Computed values

1. reaction SiOCH(CH3)2* → CH3CH(CH3)O* + Si* on Si-terminated C49-TiSi2(021) (axes a < c < b): RPBE//rev-vdW-DF2 (remark: not checked against measurements) reaction energy at infinite separation of the adsorbed species 0.14 eV